DFT-HSE06 run on zinc-blende CdTe (F-43m), Pd on Cd's site, net spin 3 μB at charge +1 and 2 μB at charge 0 finished: mass-weighted displacement ΔQ between the charge states (+1/0) = 4.97 amu^½ Å, largest displacement of an atom between the charge states (+1/0) = 0.18 Å